## CdAl3Sb4 (I-42m)
r2SCAN results
cell volume per atom: 30.5 Å³ per atom

## WNb$_4$Ti$_3$C$_8$ (R$\bar{3}$m)
r2SCAN results
heat of formation: -0.71 eV per atom

## TaTiSr$_2$O$_6$(110) surface (Fm$\bar{3}$m)
r2SCAN+rVV10 results
work function: 2.79 eV

## Ga$_2$SeS$_2$ (Imm2)
r2SCANh results
cell volume per atom: 22.9 Å³ per atom

## LiPd4O5 (P42/m)
r2SCAN results
cell volume per atom: 11.9 Å³ per atom

## TiZr$_5$Hf$_6$Ba$_{12}$O$_{36}$ (P4/mmm)
HSE06 results
calculated min. direct gap: 4.26 eV
calculated E$_g$ (with SOC): 4.25 eV

## Ta$_2$Ba$_3$O$_7$ (I4/mmm)
r2SCAN results
heat of formation: -3.09 eV per atom

## BeZr$_2$SiTe (P$\bar{6}$m2)
r2SCAN results
decomposition energy ΔE$_d$ (compound minus competing phases): -41 meV atom⁻¹
N(E$_F$): 0.24 per eV per atom

## Bi$_4$AsO$_4$Te(311) surface (Cmmm)
r2SCAN results
specific surface energy: 0.31 J/m2

## C17H50Br (P1)
r2SCAN, from the optical spectrum results
intraband plasma energy ħω_p: 1.12 eV

## Al$_2$GaBO$_6$ (Pnma)
r2SCAN results
heat of formation: -2.82 eV per atom

## MgBa$_3$Te$_2$S$_3$ (Imm2)
r2SCAN+rVV10 results
D$_{calc}$: 4.51 g/cm³
decomposition energy ΔE$_d$ (compound minus competing phases): 146 meV atom⁻¹
crystal binding energy relative to isolated atoms: 4.32 eV per atom

## aluminum antimonate (AlSbO$_4$) (I4$_1$md)
HSE06 results
calculated min. direct gap: 3.46 eV

## ZnCuSi (P6$_3$/mmc)
r2SCAN, from the Fermi surface results
average plasma frequency: 8.71 eV

## (11-23)-oriented BiAl2In3Sb4 surface (R3m)
r2SCAN+rVV10 results
specific surface energy: 0.62 J/m2

## GeSiO$_4$(021) surface (P2/c)
r2SCAN results
ionization potential: 8.17 eV

## BiPt$_2$Sc$_2$Sb (F$\bar{4}$3m), start: HSE06
GW (G₀W₀@HSE06) results
calculated E$_{gap}$: 0.34 eV

## Ta$_3$B (R$\bar{3}$c)
r2SCAN results
heat of formation: -0.14 eV per atom

## U$_2$MgLi$_6$O$_7$N$_2$ (C2/m)
r2SCAN results
total magnetic moment per atom: 0.00 μB/atom

## Nb$_4$AgLi$_3$O$_{12}$ (Im$\bar{3}$)
HSE06 results
total magnetic moment per atom: 0.00 μB/atom

## ZnCd$_2$HgMg$_4$Sb$_{16}$ (P1)
AMSET without the carriers' screening of phonons (r2SCAN's bands fitted to HSE06's, with spin-orbit coupling) results
hole mobility at 600 K (AMSET): 59 cm²/Vs
maximum p-type power factor at 600 K from AMSET: 13.1 μW/(cm K²)
Seebeck coefficient calculated with AMSET at 600 K and a hole concentration of 10¹⁹ cm⁻³: 336 μV/K
maximum p-type thermoelectric figure of merit at 600 K (assumed κ$_L$): 0.62
AMSET hole mobility along the second-best axis at 600 K: 21 cm²/Vs
1/τ$_{POP}$ (holes, pure crystal, 600 K): 57.0 per ps

## tin(II) selenide (SnSe) (P2$_1$/m)
r2SCAN results
heat of formation: -0.44 eV per atom
experiment: SnSe (Pnma): formation enthalpy -0.477 eV/atom (298 K)

## VMgO$_2$ (R$\bar{3}$m), temperature: 300
r2SCAN+U results
remark: without scattering by spins
maximum directional κ$_L$ at 300 K from the r2SCAN+U phonon Boltzmann transport equation: 32.50 W/mK
r2SCAN+U BTE mean phonon thermal conductivity at 300 K neglecting phonon-isotope scattering: 32.63 W/mK
a-axis lattice thermal conductivity κ$_{lat}$ at 300 K (r2SCAN+U, phonon BTE): 29.95 W/mK
lattice contribution to the thermal conductivity along b at 300 K (Peierls–Boltzmann equation, r2SCAN with a Hubbard U correction): 29.95 W/mK
lattice thermal conductivity along the c axis at 300 K (BTE, r2SCAN+U): 32.50 W/mK

## SnPtS (Pca2$_1$)
r2SCAN results
heat of formation: -0.66 eV per atom

## Zn$_8$BeAs$_6$ (Cmm2)
r2SCAN results
D$_{calc}$: 5.79 g/cm³
decomposition energy ΔE$_d$ (compound minus competing phases): 24 meV atom⁻¹
crystal binding energy relative to isolated atoms: 2.38 eV per atom

## Zr$_3$YB$_8$ (P6/mmm)
r2SCAN results
calculated E$_{gap}$: 0.00 eV

## Zr3Pt3Sb4 (I-43d)
strained cells' stresses (r2SCAN) results
longitudinal elastic modulus (AMSET input): 207 GPa

## Be$_3$CoCr$_3$B$_2$ (P$\bar{6}$2m)
PBEsol results
heat of formation: -0.24 eV per atom

## Ga2HgSiAs4 (I-4)
r2SCAN results
bulk modulus B: 70 GPa

## BiLiO$_2$ (Iba2)
r2SCAN results
heat of formation: -1.59 eV per atom

## RuCoSi$_2$ (P2$_1$)
r2SCAN results
decomposition energy ΔE$_d$ (compound minus competing phases): 15 meV atom⁻¹

## Ni$_{11}$O$_{12}$ (P3$_1$12)
r2SCAN+U results
heat of formation: -1.14 eV per atom